According to HSE06, a molybdenum-for-hafnium substitution in monoclinic HfO2 (net charge +2 e) has a distance from Mo to O (the 4th nearest O) of 1.99 Å, a stretching force constant between Mo and O (the 4th nearest O) of 5.6 eV/Å², a distance from Mo to O (the 5th nearest O) of 2.01 Å, a stretching force constant between Mo and O (the 5th nearest O) of 4.4 eV/Å², a distance from Mo to O (the 6th nearest O) of 2.18 Å and a stretching force constant between Mo and O (the 6th nearest O) of 0.0 eV/Å².
According to PBEsol, a molybdenum-for-zinc substitution in ZnO (net charge +4 e) has a distance from Mo to O (the nearest O) of 1.77 Å and a distance from Mo to O (the 2nd to 4th nearest O) of 1.79 Å.